Simulation summary

optB88-vdW//rev-vdW-DF2 gives Al(CH3CH(CH2)CH3)2Cp adsorbed on the Al termination of NiAl(100) (remark: the same calculation in rev-vdW-DF2 missed its lab check on binding energies; a bond is so stretched that an adsorbate may be little more than its pieces; an adsorbate's ring lies on the surface, and has nearly left its metal) a harmonic Gibbs free energy of adsorption at 10 Pa and 200 °C of -1.56 eV, a harmonic Gibbs free energy of adsorption at 10 Pa and 300 °C of -1.22 eV and a harmonic Gibbs free energy of adsorption at 10 Pa and 400 °C of -0.89 eV.

r2SCAN+rVV10//rev-vdW-DF2 gives I atom adsorbed on the Al-terminated Ni$_{2}$Al$_{3}$(10-11) surface (remark: the same calculation in rev-vdW-DF2 missed its lab check on binding energies) a harmonic Gibbs free energy of adsorption at 10 Pa and 200 °C of -2.47 eV, a harmonic Gibbs free energy of adsorption at 10 Pa and 300 °C of -2.27 eV and a harmonic Gibbs free energy of adsorption at 10 Pa and 400 °C of -2.07 eV.